Compound & System & Theory & Remark & Lower bound on the wavenumber of the unstable (imaginary) mode at the TS [1/cm] \\
\hline
amorphous SiO2 with 4.1 F per nm² & etch step (*O)SiF3 + CHF3(g) → *OCHF2 + SiF4(g) (CHF3 breaking the last Si-O back bond; once the site has reacted with 1 HF), at the Si that starts bonded to F at 1.56, F at 1.57, F at 1.57 and O at 1.61 Å, whose 1.61 Å bond breaks, 1.45 nm² cell & r2SCAN+rVV10 & one patch of a glass that a learned potential made; one site of one small amorphous model; the surface is metastable, as it has a lower form; so low a frequency is only rough & 123 \\
H-terminated Si(110) (one H per surface Si atom) & etch step (*Si)(*SiH)2SiF + HF(g) + HF(g) → (*Si)(*SiH)SiF2 + *SiH2 + HF(g) (HF breaking the Si-Si chain bond, with a second HF as the proton's relay), 1.25 nm² cell & r2SCAN+rVV10 & - & 1220 \\